Calculated properties

## rutile ruthenia(100), 8.9 Å film
PBEsol results
N(E) within ~0.2 eV of EF: 0.544 states/eV per atom

## 2H-niobium(IV) sulfide (P63/mmc, No. 194), two-dimensional (2D) nanosheet, 3 layers
rSCAN results
N(E) within ~0.2 eV of EF: 0.840 states/eV per atom

## thallium monoselenide(10-10) (P63/mmc, No. 194), 13.5 Å film
PBE+D3(BJ) results
N(E) within ~0.2 eV of EF: 0.403 states/eV per atom

## alpha-zirconium monosilicide(100), 3.5 Å film
LDA results
N(E) within ~0.2 eV of EF: 0.937 states/eV per atom